First-principles data

Al-site Co in the Σ5 (210)/[001] symmetric tilt GB of NiAl with the CsCl structure, 5.45 solute atoms/nm² by r²SCAN → nearest-neighbor Co-Ni distance (shortest) 2.50 Å, nearest-neighbor Co-Al distance (shortest) 2.65 Å, d_min(Co-Co) 2.86 Å, Bader-analysis charge state of the cobalt solute (negative = electrons gained) -0.18 e, increase in normal expansion over the pure, solute-free grain boundary -0.14 Å, magnetic moment of the Co solute 1.77 μB